DFT results

When SrCa3S4 (P4/mmm) is calculated with r²SCAN, the calculated band-gap energy is 2.83 eV.
We ran HSE on C8H8Ag2N6O11Zn (P-1, #2) and found that its calculated band-gap energy is 3.80 eV.
We ran r²SCAN+rVV10 on SnTe3 (P4/nmm, #129) and found that its calculated band-gap energy is 0.00 eV.
In experiments on Mn2O3 (ζ, perovskite, P-1), the band gap is 0.45 eV (direct). When manganese(III) oxide (R-3, #148) is calculated with HSE, the calculated band-gap energy is 1.38 eV.
When RbKRuCl6 (P312, #149) is calculated with r²SCAN+rVV10, the calculated band-gap energy is 0.50 eV.
When francium hydride (Pm-3m, #221) is calculated with HSE, the calculated band-gap energy is 3.26 eV.
We ran HSE on Pr2GeI2 (P-3m1, #164) (remark: 4f levels left out) and found that its calculated band-gap energy is 0.42 eV.
We ran HSE on C9H12N2O2S (P21, #4) and found that its calculated band-gap energy is 5.19 eV.